Calculated properties

We ran r2SCAN+rVV10 on the reaction SiH2Cl* + H* → SiH2* + HCl(g) (elimination from an adsorbed fragment; the group's Cl leaves with the other site's H) at the two atoms of one dimer (Ge-SiH2Cl and Ge-H) on H/Si(001)-(2×1), H-covered everywhere but the reaction site (slab model with a 2.36 nm² lateral cell) (remark: not checked against measurements) and found that its reaction energy (to the separated products, at the best site found) is 1.98 eV. When the reaction N-H* + HfCl4 → N-HfCl3* + HCl at a full inhibitor layer of 1,2,4-triazole (bound by triazole + NH2* → C2H2N3* + NH3; 3.4 per nm²), less one molecule per cell, on amorphous Si$_{3}$N$_{4}$ with 4.3×10¹⁴ cm⁻² NH$_{2}$ and 4.3×10¹⁴ cm⁻² NH (1.16 nm² of surface per supercell) is calculated with optB88-vdW//r2SCAN+rVV10 (remark: not checked against measurements; its edge-sharing tetrahedra may be unusually reactive; one patch of a glass that a learned potential made; the slab has a lower form), the reaction energy (from the separated reactants to the adsorbed products) is 0.21 eV and the reaction energy (from the separated reactants to the separated products) is 0.50 eV. When the H-elimination step cyclo[C(CH$_{2}$CH$_{3}$)CH(O)CHCHCHCH]* → cyclo[C(CH$_{2}$CH$_{2}$)CH(O)CHCHCHCH]* + H* on an Ru(10$\bar{1}$5) slab is calculated with RPBE//rev-vdW-DF2 (remark: not checked against measurements), the reaction energy (each species adsorbed separately) is -0.24 eV. When H abstraction from SiH$_{3}$N(C(CH$_{3}$)(NCH$_{3}$))(CH$_{3}$)* by the Si-terminated NiSi$_{2}$(111) surface to give SiH$_{2}$N(C(CH$_{3}$)(NCH$_{3}$))(CH$_{3}$)* and H* is calculated with RPBE//rev-vdW-DF2 (remark: not checked against measurements), the reaction energy (each species adsorbed separately) is -0.84 eV. When the reaction O-Hf(C5H5)(NMe2)2* + O3 → O-Hf(NMe2)2(C5H5O3)* (oxidant's insertion; following O-H* + HfCp(NMe2)3 → O-Hf(C5H5)(NMe2)2* + HNMe2; the grafted Hf is bonded to one O of the surface) on α-cristobalite SiO2(101) with 4.9 single silanols per nm² (1.63 nm² cell) is calculated with rev-vdW-DF2//r2SCAN+rVV10 (remark: not checked against measurements), the reaction energy (from the separated reactants to the product) is -0.65 eV and the reaction energy (from the separated reactants to the product, at the best site found) is -0.83 eV. When the reaction Ga(CH3)2* + H* → GaCH3* + CH4(g) (elimination from an adsorbed fragment; the group's CH3 leaves with the other site's H) at neighbouring atoms of two dimers in one row (Ge-Ga(CH3)2 and Ge-H) on H/Ge(001)-(2×1), H-covered everywhere but the reaction site (slab model with a 2.56 nm² lateral cell) is calculated with r2SCAN+rVV10 (remark: not checked against measurements), the reaction energy (to the separated products) is 0.14 eV, the reaction energy (to the adsorbed products, before desorption) is 0.12 eV and the desorption energy of the gaseous product is 0.02 eV. We ran rev-vdW-DF2 on the reaction Ti(CH3C(CH2)CH3)(CH3)Cl2* → Ti(CH3)Cl2* + CH3C(CH2)CH3* on Al-terminated Al3Ti(110) (remark: this method puts whole depositions too far uphill) and found that its reaction energy (each species adsorbed separately) is 0.16 eV. When the reaction Ru(EtCp)2 → Ru(EtCp)* + EtCp* (Ru(EtCp)2 = bis(ethylcyclopentadienyl)ruthenium) at a full inhibitor layer of (dimethylamino)trimethylsilane (bound by SiMe3(NMe2) → SiC5H14N* + ½ H2; 2.0 per nm²), less one molecule per cell, on clean Co(0001) surface (1.47 nm² of surface per supercell) is calculated with r2SCAN+rVV10 (remark: not checked against measurements), the reaction energy (from the separated reactants to the adsorbed products) is -1.66 eV. We ran optB88-vdW//rev-vdW-DF2 on the reaction Ti(NH)Br* → TiNBr* + H* on N/Ti-terminated TiN(100) (remark: this method puts whole depositions too far uphill) and found that its reaction energy (each species adsorbed separately) is 0.87 eV. When the reaction SiH3I* → SiH3* + I* on Si-terminated PtSi(011) (axes b < a < c) is calculated with rev-vdW-DF2 (remark: not checked against measurements), the reaction energy (each species adsorbed separately) is -1.37 eV. We ran rev-vdW-DF2 on Co(CO)$_{3}$(NO)(a) → Co(CO)$_{3}$(a) + NO(a) at the Si-terminated CoSi$_{2}$(111) surface (remark: this method puts whole depositions too far uphill) and found that its reaction energy (each species adsorbed separately) is -1.33 eV. When the reaction CCHCHCO* → CCCHCO* + H* on W(110) is calculated with optB88-vdW//rev-vdW-DF2 (remark: not checked against measurements), the reaction energy (each species adsorbed separately) is 0.11 eV.